Computed values

aqueous-phase [Co(C₂H₃O₂)(H₂O)₅]+, octahedral, quartet, ligand bound by 1 carboxyl O; ligand, in any protonation state: acetate | B3LYP-D4/C-PCM with no outer waters | cobalt–carboxyl oxygen bond length: 2.058 Å | shortest Co–OH2 bond length: 2.112 Å | length of the longest cobalt–water bond: 2.150 Å